crystal  system  method  remark  rise of the departing fragment (at 15.21 fs) [Å]  rise of the departing fragment (at 31.55 fs) [Å]  rise of the departing fragment (at 48.88 fs) [Å]  rise of the departing fragment (at 71.79 fs) [Å]  rise of the departing fragment (at 101.95 fs) [Å]  rise of the departing fragment (at 137.74 fs) [Å]
amorphous HfO2 with 6.7 OH per nm², then with OH replaced by Cl at 6.7 per nm²  recoil ejection of HfCl from the surface, one trajectory at a recoil energy of 15.38 eV, collective outward-normal kick to HfCl including bridging ligands, 3 Hf-O, 3 Hf-Cl and 1 Cl-Hf surface bonds, Hf 3.66 Å below the highest atom, 1.19 nm² cell, 0 K, departing species defined as the kicked atoms and any ligands hanging on them, excluding any that split off  r²SCAN molecular dynamics  may be off, as the trajectory didn't conserve energy well; a learned potential made the glass  0.55  1.06  1.51  2.00  2.52  3.03